compound; space group; functional; remark; E_form [eV atom⁻¹]
CsNaCdO2; C2/m; WC; doubtful: it includes the strain energy of another functional's geometry; -1.27
Mg2Ru3In; Cmmm; PBEsol; -; 0.23
Al2AsSb; C222; r2SCAN; -; -0.43
Fr2LiScBr2Cl4; I4/mmm; PBEsol; -; -2.03